Q: What does r2SCAN+rVV10//rev-vdW-DF2 give for Ni(CH2CHCH2)Cp adsorbed on Ni-terminated δ-Ni2Si(100) (axes b < a < c) precovered with 1.9 CH2CHCH2 per nm² (1.05 nm² cell) (remark: the same calculation in rev-vdW-DF2 missed its lab check on clean surfaces)?
A: The formation energy (against Ni(CH2CHCH2)Cp(g)) is -2.31 eV.

Q: What does optB88-vdW//rev-vdW-DF2 give for CH3CHI on Ir(111) with 11.6 preadsorbed F atoms per nm² (1.03 nm² cell) (remark: the same calculation in rev-vdW-DF2 missed its lab check on clean surfaces)?
A: The formation energy (against CH4(g), HI(g) and H2(g)) is -0.80 eV.

Q: What does r2SCAN meta-GGA give for interstitial Cl in amorphous Ga-Zn oxide (Ga:Zn = 1:2) (at a site where it rests at charge -1 as a chloride ion, with Cl bonded to Zn at 2.35 Å, Zn at 2.42 Å, Zn at 2.55 Å, Fermi level at the conduction band minimum, against ½Cl2) (remark: a learned potential made the glass; not checked against measurements; one site in one model)?
A: The formation energy (charge -1) is -1.86 eV.

Q: What does RPBE//rev-vdW-DF2 give for Ni(CH3CH(CH2)CH3)(tmeda)Cl adsorbed on Al-terminated Ni2Al3(10-11) (tmeda: tetramethylethylenediamine) (remark: the same calculation in rev-vdW-DF2 missed its lab check; some starts fell apart, so it may be short-lived)?
A: The formation energy (against Ni(s), CH4(g), NH3(g), HCl(g) and H2(g)) is 10.64 eV.

Task: estimate the r2SCAN+rVV10//rev-vdW-DF2 result for HCOO adsorbed on Rh(211) precovered with 9.4 CO per nm² (1.07 nm² cell) (remark: the same calculation in rev-vdW-DF2 missed its lab check on clean surfaces; the slab's lower magnetic state isn't used).
Answer: formation energy (against H2O(g), CH4(g) and H2(g)) 1.70 eV and change in adsorption energy from the clean surface (positive if weaker) 0.93 eV

Task: estimate the optB88-vdW//rev-vdW-DF2 result for SiBrCl2 adsorbed on a Si-terminated ZrSi2(021) slab (axes c < a < b) (remark: the same calculation in rev-vdW-DF2 missed its lab check).
Answer: formation energy (against HCl(g), SiH4(g), HBr(g) and H2(g)) -3.65 eV

Q: What does HISS give for Si on Hf's site near the interface of monoclinic HfO2(001) on amorphous SiO2 (1.3 Å into the monoclinic HfO2 from interface 1, at a site bonded to 7 O, Fermi level at the VBM of monoclinic HfO2, against Si and hcp Hf) (remark: one site in one model; a hybrid's energy for a metal is a doubtful reference; not checked against measurements)?
A: The formation energy (charge +2) is -0.20 eV, the formation energy (charge +1) is 1.83 eV, the formation energy (charge 0) is 3.21 eV, the formation energy (charge -1) is 9.35 eV and the formation energy (charge -2) is 14.93 eV.

Task: estimate the rev-vdW-DF2 result for Ni(tmeda) adsorbed on Si-terminated NiSi2(111) precovered with 5.2 Cl per nm² (1.15 nm² cell, tmeda: tetramethylethylenediamine) (remark: this method missed its lab check on clean surfaces).
Answer: formation energy (against Ni(s), CH4(g), NH3(g) and H2(g)) 3.72 eV and change in adsorption energy from the clean surface (positive if weaker) -0.14 eV

Q: What does optB88-vdW//rev-vdW-DF2 give for Ta((CH3)3CN)(HN(CH3)2)(NH) adsorbed on N-terminated ε-TaN(10-11) (remark: the same calculation in rev-vdW-DF2 missed its lab check)?
A: The formation energy (against Ta(s), CH4(g), NH3(g) and H2(g)) is -0.42 eV.

Task: estimate the HSE06 hybrid DFT result for interstitial H near the interface of nitrided SiO2 on the polar faces of 4H-SiC (0.3 Å into the amorphous SiO2 from interface 2, the C face, (000-1), of 4H-SiC against nitrided SiO2, bonded to 1 N at charge +1, bonded to 1 C at charge -1, Fermi level at the VBM of 4H-SiC, against H2 molecules) (remark: one site in one model; includes a wider rearrangement of the stack; its rebonding leaves an atom further out short of a bond; not checked against measurements).
Answer: formation energy (charge 0) 0.15 eV and formation energy (charge -1) 1.64 eV

Q: What does RPBE//rev-vdW-DF2 give for Al(N(CH3)2)(iPr-amd) adsorbed on Al-terminated NiAl(100) (iPr-amd: N,N'-diisopropylacetamidinate) (remark: the same calculation in rev-vdW-DF2 missed its lab check)?
A: The formation energy (against Al(s), CH4(g), NH3(g) and H2(g)) is 9.40 eV.

Task: estimate the HISS result for low-density a-InGaZnO4 (5.53 g/cm³) with interstitial O (at a site where it rests at charge 0 as a peroxide ion, with O bonded to Ga at 1.87 Å, Zn at 1.95 Å, and O bonded to Zn at 1.96 Å, Zn at 2.19 Å, Fermi level at the conduction band minimum, against ½O2) (remark: a learned potential made the glass; not checked against measurements, and a related check on crystals missed; a single hole may be bound too weakly; one site in one model).
Answer: formation energy (charge -1) -0.71 eV

Q: What does HSE06 (relaxed in HSE06) give for interstitial F in amorphous In-Ga-Zn oxide (In:Ga:Zn = 3:2:1) (at a site where it rests at charge -1 as a fluoride ion, with F bonded to Zn at 2.06 Å, Zn at 2.16 Å, In at 2.58 Å, Fermi level at the conduction band minimum, against ½F2) (remark: a learned potential made the glass; not checked against measurements; one site in one model; includes a lasting rearrangement of the glass)?
A: The formation energy (charge -1) is -3.37 eV.

Q: What does rev-vdW-DF2 give for CH3O on Mo(110) with 6.2 preadsorbed O atoms per nm² (1.12 nm² cell) (remark: this method missed its lab check on clean surfaces)?
A: The formation energy (against CH4(g), H2O(g) and H2(g)) is -0.46 eV and the change in adsorption energy from the clean surface (positive if weaker) is 0.08 eV.

Q: What does HSE06+D3(BJ) give for an O vacancy near the interface of amorphous Al2O3 on monolayer MoS2 (3.7 Å into the amorphous Al2O3 from interface 1, at a site bonded to 3 Al, Fermi level at the VBM of monolayer MoS2, against O2 molecules) (remark: one site in one model; not checked against measurements)?
A: The formation energy (charge 0) is 6.85 eV.

Task: estimate the HSE06 (relaxed in HSE06) result for Cl interstitial in amorphous In-Ga-Zn-O (In:Ga:Zn = 1:4:1) (at a site where it rests at charge -1 as a chloride ion, with Cl bonded to Zn at 2.43 Å, In at 2.83 Å, In at 3.00 Å, Fermi level at the conduction band minimum, against ½Cl2) (remark: a learned potential made the glass; not checked against measurements; one site in one model).
Answer: formation energy (charge -1) -0.61 eV

Q: What does RPBE//rev-vdW-DF2 give for CH3NC(CH3)NCH adsorbed on the Co/Si-terminated CoSi2(110) surface (remark: the same calculation in rev-vdW-DF2 missed its lab check)?
A: The formation energy (against CH4(g), NH3(g) and H2(g)) is 5.57 eV.

Q: What does HISS give for N substituting for O near the a-Al2O3/a-InGaZnO4 interface (2.7 Å into the amorphous InGaZnO4 from interface 2, at a site bonded to 1 Ga + 2 In + 1 Zn, Fermi level at the VBM of amorphous InGaZnO4, against N2 molecules and O2 molecules) (remark: one site in one model; not checked against measurements)?
A: The formation energy (charge 0) is 4.74 eV.

Task: estimate the r2SCAN meta-GGA result for an Al vacancy in the near-interface region of Si3N4 on polar-face Al0.25Ga0.75N (1.4 Å into the Al0.25Ga0.75N from interface 2, the N face, (000-1), of Al0.25Ga0.75N against Si3N4, at a site bonded to 4 N, Fermi level at the VBM of Al0.25Ga0.75N, against fcc Al) (remark: one site in one model; includes a wider rearrangement of the stack; a broken-symmetry spin state; not checked against measurements).
Answer: formation energy (charge 0) 8.54 eV

Q: What does optB88-vdW//rev-vdW-DF2 give for NH2 on C2H5-precovered Ru(0001) (3.9 C2H5/nm²) (1.02 nm² cell) (remark: the same calculation in rev-vdW-DF2 missed its lab check on clean surfaces)?
A: The formation energy (against NH3(g) and H2(g)) is -0.55 eV and the change in adsorption energy from the clean surface (positive if weaker) is 0.19 eV.

Q: What does HSE06 hybrid DFT give for V_O near the Al2O3/In0.5Ga0.5As(110) interface (1.8 Å into the amorphous Al2O3 from interface 2, the lower (110) face of In0.5Ga0.5As against Al2O3, at a site bonded to 3 Al, Fermi level at the VBM of In0.5Ga0.5As, against O2 molecules) (remark: one site in one model; not checked against measurements)?
A: The formation energy (charge 0) is 6.33 eV.

Q: What does rev-vdW-DF2 give for SiH3SiH2SiH2* on NbSi2(10-12) (Si-terminated) with 6.5 Br per nm² pre-adsorbed (1.53 nm² cell) (remark: this method missed its lab check on clean surfaces; the surface itself rearranges; an adsorbed state may be short-lived)?
A: The formation energy (against SiH4(g) and H2(g)) is -0.30 eV and the change in adsorption energy from the clean surface (positive if weaker) is 1.39 eV.

Task: estimate the r2SCAN+rVV10//rev-vdW-DF2 result for SiH3SiH2 on Si-terminated tetragonal WSi2(112) with 9.6 preadsorbed Si atoms/nm² (1.24 nm² cell) (remark: the same calculation in rev-vdW-DF2 missed its lab check on clean surfaces; the surface itself rearranges).
Answer: formation energy (against SiH4(g) and H2(g)) -1.08 eV and change in adsorption energy from the clean surface (positive if weaker) -0.07 eV

Task: estimate the HSE06 hybrid DFT result for interstitial O near the interface of Al2SiO5 on GaN(0001) (4.6 Å into the amorphous Al2SiO5 from interface 2, the N face, (000-1), of GaN against Al2SiO5, bonded to 2 Al + 1 O at charge 0, bonded to 2 Al at charge -2, Fermi level at the VBM of GaN, against O2 molecules) (remark: one site in one model; includes a wider rearrangement of the stack; the defect moves or rebonds away from this site; its depth differs with its charge; not checked against measurements).
Answer: formation energy (charge -2) 3.47 eV

Q: What does RPBE//rev-vdW-DF2 give for Cu(CF3C(O)CC(CF3)O)(cod) adsorbed on Al/Cu-terminated θ-CuAl2(101) (cod: 1,5-cyclooctadiene) (remark: the same calculation in rev-vdW-DF2 missed its lab check; some starts fell apart, so it may be short-lived)?
A: The formation energy (against Cu(s), CH4(g), H2O(g), HF(g) and H2(g)) is 21.57 eV.

Q: What does r2SCAN+rVV10//rev-vdW-DF2 give for atomic Ir adsorbed on Al/Ir-terminated IrAl(110) precovered with 5.9 Al(CH3) per nm² (1.02 nm² cell) (remark: the same calculation in rev-vdW-DF2 missed its lab check on clean surfaces)?
A: The formation energy (against Ir(s)) is -0.11 eV and the change in adsorption energy from the clean surface (positive if weaker) is -1.93 eV.

Task: estimate the DD-PBE0 result for an interstitial N2 molecule in a-GaZnO with Ga:Zn = 2:1 (mean over sites beside voids, Fermi level at the conduction band minimum, against N2 gas) (remark: a learned potential made the glass; not checked against measurements; without dispersion).
Answer: formation energy (charge 0) 0.85 eV

Q: What does HISS give for a near-interface Si vacancy at SiO2 on Si(001) (model 3) (4.9 Å into the Si from interface 1, at a site bonded to 4 Si, Fermi level at the VBM of Si, against Si) (remark: one site in one model; a nearby site is lower; a lower state of another sort isn't counted; a broken-symmetry spin state; not checked against measurements)?
A: The formation energy (charge 0) is 4.07 eV.

Q: What does RPBE//rev-vdW-DF2 give for CFO/Pt(111) (remark: the same calculation in rev-vdW-DF2 missed its lab check)?
A: The formation energy (against H2O(g), CH4(g), HF(g) and H2(g)) is 2.38 eV.

Q: What does optB88-vdW//rev-vdW-DF2 give for CH3CH(CH3)NCHCH on a NiSi(010) surface terminated by both Ni and Si atoms (indexed with b < a < c) (remark: the same calculation in rev-vdW-DF2 missed its lab check)?
A: The formation energy (against CH4(g), NH3(g) and H2(g)) is 3.07 eV.

Task: estimate the PBEsol on r2SCAN geometries result for a neutral V_Si center in RuSi [#221] (remark: not checked against measurements).
Answer: formation energy (against bulk Si) 0.92 eV

Task: estimate the rev-vdW-DF2 result for CH adsorbed on Al/Co-terminated CoAl(110) precovered with 4.4 CO per nm² (0.91 nm² cell) (remark: this method missed its lab check on clean surfaces).
Answer: formation energy (against CH4(g) and H2(g)) 1.11 eV and change in adsorption energy from the clean surface (positive if weaker) 0.24 eV